When Au2Ag [I4/mmm, No. 139] is calculated with DFT (LDA), the calculated band gap is 0.00 eV.
When a (100) slab of ZrRu2Si2 [I4/mmm, No. 139] (8.1 Å thick) is calculated with vdW-DF2, the calculated band gap is 0.00 eV.
When the (10-10) surface of Mg3N2 [P63/mmc] (6.0 Å film) is calculated with HSE12, the calculated band gap is 1.67 eV. Experimentally, bulk Mg3N2 (anti-bixbyite, Ia-3) has a band gap of 2.8 eV.
We ran DFT-r2SCAN on GaAl2P3 [Cmc2_1, No. 36] and found that its calculated band gap is 2.07 eV.
When OsBiSe [P21/c] is calculated with DFT-r2SCAN, the calculated band gap is 0.72 eV.
We ran DFT-r2SCAN on Ti4MnSe8 [F-43m, No. 216] and found that its calculated band gap is 0.00 eV.
We ran DFT-HSE06 on a (110) slab of UAs (uranium monoarsenide) [Pm-3m, No. 221] (9.8 Å thick) and found that its calculated band gap is 0.00 eV. Measurements on bulk UAs (Fm-3m) find a band gap of 0 eV (a metal, no gap).
We ran HSE06+D3 on a two-dimensional (2D) nanosheet of Al2S2Se [C2/m, No. 12] (number of layers: 4) and found that its calculated band gap is 3.03 eV.
We ran LDA (VWN) on a (0001) slab of Fe2CoNi2 [R-3m, No. 166] (10.1 Å thick) and found that its calculated band gap is 0.00 eV.
We ran DFT-HSE06 on Pd20Ag3Au [I4/mmm] and found that its calculated band gap is 0.00 eV.
We ran DFT (LDA) on a (10-10) slab of Ru2Ir [P-3m1, No. 164] (7.0 Å thick) and found that its calculated band gap is 0.00 eV.
When a (110) slab of Ti2Al3 [P4/m, No. 83] (17.7 Å thick) is calculated with HSEsol, the calculated band gap is 0.00 eV.
When KAg2SbSe4 [I-42m, No. 121] is calculated with DFT-r2SCAN, the calculated band gap is 0.28 eV.
We ran DFT-HSE06 on WGeAs [C2/m, No. 12] and found that its calculated band gap is 0.00 eV.
We ran HSE12 on Hf2TaSe6 [R-3] and found that its calculated band gap is 0.00 eV.
We ran HISS on CuS2C2O6F6 [P-1, No. 2] and found that its calculated band gap is 5.19 eV.
We ran WC on a (10-10) slab of Y4Zn3Sn [R-3m, No. 166] (5.8 Å thick) and found that its calculated band gap is 0.00 eV.
We ran rev-vdW-DF2 on BaCdPCl [R3m, No. 160] and found that its calculated band gap is 1.16 eV.
We ran DFT-HSE06 on a (100) slab of BaSr2CaSb2O [I4mm, No. 107] (4.9 Å thick) and found that its calculated band gap is 1.21 eV.
We ran DFT-HSE06 on Ca2BiAs [P4/mmm, No. 123] and found that its calculated band gap is 0.00 eV.
When a (110) slab of TaTcIrAl [F-43m, No. 216] (6.5 Å thick) is calculated with r²SCAN+SOC, the calculated band gap is 0.00 eV.
When a (110)-cut slab of Pd2AuBi (~9 Å thick, outermost Au replaced by Pt) is calculated with DFT-PBEsol, the calculated band gap is 0.00 eV.
When SiN2 [Pa-3, No. 205] is calculated with WC, the calculated band gap is 5.11 eV.
When the (001) surface of AgBO2 [C2/c] (3.8 Å film) is calculated with GW (G0W0@r²SCAN), the calculated band gap is 6.56 eV.
When a two-dimensional (2D) nanosheet of OsTlOCl4 [C2/m, No. 12] (1 monolayer) is calculated with DFT-HSE06, the calculated band gap is 0.00 eV.
We ran DFT-HSE06 on Pd3In [P6_3/mmc, No. 194] and found that its calculated band gap is 0.00 eV.
We ran DFT-HSE06 on a (010)-cut slab of Sr2CuGe2 (thickness ≈ 9 Å, indices referred to the ordered cell, Ba substituted for the outermost Sr) and found that its calculated band gap is 0.00 eV.
We ran HSE12s on BaPtGaSnGe [Aem2, No. 39] and found that its calculated band gap is 0.00 eV.
We ran DFT-HSE06 on Ag5Te2Se [C2/c] and found that its calculated band gap is 0.00 eV.
We ran HSE12 on a (110) slab of Pd2NiAu [P4/mmm, No. 123] (5.9 Å thick) and found that its calculated band gap is 0.00 eV.
When Bi2AsTe [R-3m, No. 166] is calculated with r²SCAN+SOC, the calculated band gap is 0.00 eV.
When a (11-20) slab of Y2PtTe [R-3m, No. 166] (8.2 Å thick) is calculated with DFT-r2SCAN, the calculated band gap is 0.00 eV.